Al3CuNiPt (space group P3m1, #156), +1.2% [1-100] uniaxial strain by DFT-r2SCAN → electron-phonon resistivity at 300 K 9 micro-ohm cm
Ra2LaMoO6 (space group Fm-3m), -1% biaxial strain in the (001) plane by PET-MAD-S 1.6 (machine-learned potential) → atomic volume 16 Å³/atom
ReNiPdSe6 (space group P312) by r2SCAN+rVV10 → crystal density 7.730 g/cc, nearest-neighbor distance averaged over all atoms 2.445 Å, unit-cell parameter a 6.268 Å, c-axis lattice parameter 5.210 Å, ⟨dNN⟩ (Re site, 6-fold coordination) 2.473 Å
BaCu2S2 (space group I41/amd), -1% biaxial strain in the (001) plane by DFT-HSE06 → computed minimum direct band gap 2.704 eV [measured: unstrained BaCu2S2 (α, Pnma): band gap = 2.3 eV]
O6SrV2 (space group C2/m, #12) by CHGNet 0.3.0 (machine-learned potential) → bulk modulus B0 61 GPa
AlGeMn (space group I4mm, #107), keeping the MnAlSi lattice by HISS → lowest q = 0 optical phonon frequency ν_opt (minus sign if imaginary) 261.7 cm^-1
tetragonal S2Si (space group I-42d, #122), (001) biaxial strain, ε = -0.8% by GW (G0W0@r2SCAN) → computed minimum direct band gap 4.792 eV
rhombohedral BiAlO3 (space group R3c), +2.25% shear strain between [1-100] and [11-20] by DFT-PBEsol (remark: without LO-TO splitting) → highest optical phonon frequency at Γ 719 cm^-1
Te2Ti (space group P63/mmc, #194) by r2SCAN+rVV10 → DOS within ~0.2 eV of EF 0.569 states/eV per atom
C3Si5Sn2 (space group Imm2, #44) by DFT-PBEsol → E_form 0.2 eV atom⁻¹
Mo3SSe4Te (space group Cm, #8), (100) biaxial strain, ε = -1.2% by r2SCAN+D3(BJ) → maximum first-shell bond length around selenium 2.543 Å, lattice strain Δd/d0 of the (100) planes 1.042 %
AsB5N2P2 (space group R3m, #160) by DFT-PBEsol → E_form -0.2 eV atom⁻¹